HSE run on orthorhombic Mg2Pd5Al in Pbam finished: computed band gap = 0.00 eV
r²SCAN run on cubic LaYCu2 (110) in Fm-3m, 7.5 Å slab finished: computed band gap = 0.00 eV
HSE run on rhombohedral RhPd3As8 in R-3 finished: computed band gap = 0.00 eV
HISS run on tetragonal InGa3 (100) in I4/mmm, 8.1 Å slab finished: computed band gap = 0.00 eV
PBEsol+D3(BJ) run on CsHSe, (100) film, about 10 Å thick (on the ordered crystal's own axes), with Rb for the outermost Cs finished: computed band gap = 2.73 eV
HSE run on NaMnCl3 in R-3 finished: computed band gap = 5.20 eV
HSE run on orthorhombic BaSrMgAs2 (100) in Cmc2_1, 9.0 Å slab finished: computed band gap = 1.11 eV
r²SCAN run on VCoAs, (110) film, about 8 Å thick (on the ordered crystal's own axes), with Fe for the outermost Co (remark: doubtful) finished: computed band gap = 0.00 eV
GW (G0W0 from PBE) run on orthorhombic InAl3P4 in Pmm2 finished: computed band gap = 2.16 eV
r²SCAN run on A15 Mo3Ir finished: computed band gap = 0.00 eV; vs observed: band gap = 0 eV (a metal, no gap)
HLE17 run on orthorhombic CaInBr3 (010) in Cmcm, 13.8 Å slab finished: computed band gap = 3.79 eV
HSE12s run on orthorhombic AgCu2Al4 in Fmm2 finished: computed band gap = 0.00 eV
PBEsol+DMFT run on tetragonal Sr2Ti2Bi2OF2 (100) in I4/mmm, 4.1 Å slab finished: computed band gap = 0.00 eV
HSE run on Ag3Al, (11-20) slab, about 9 Å thick, with magnesium in place of the outermost silver finished: computed band gap = 0.00 eV
HSE12s run on trigonal Ca2MgIn6 in P-3m1 finished: computed band gap = 0.00 eV
HSE run on tetragonal Ba2Sr2Zn (110) in I4/mmm, 8.7 Å slab finished: computed band gap = 0.00 eV
HSE12s run on Ta2W9Mo, (10-10) slab, roughly 8 Å in thickness, a {211} face of the cubic parent, outermost tungsten substituted with niobium finished: computed band gap = 0.00 eV
GGA-PBEsol run on tetragonal AcOBr (100) in P4/nmm, 8.5 Å slab finished: computed band gap = 3.87 eV
WC run on tetragonal VPt4 (100) in I4/m, 9.2 Å slab finished: computed band gap = 0.00 eV
r²SCAN run on Sc5Ir4Ga in P4/mmm, (110) surface, 6.8 Å film finished: computed band gap = 0.00 eV
evGW0@r²SCAN run on monoclinic Al3BAs4 in Cm finished: computed band gap = 1.71 eV
GGA-PBEsol run on Mn2Fe3Al4, (10-10) film, about 14 Å thick (on the ordered crystal's own axes), with Ga for the outermost Al finished: computed band gap = 0.00 eV
HSE run on orthorhombic Ru3CuAl8 (010) in Immm, 4.2 Å slab finished: computed band gap = 0.00 eV
HSE run on Sr3MgIn2, (110) slab, about 9 Å thick, with tin in place of the outermost indium finished: computed band gap = 0.00 eV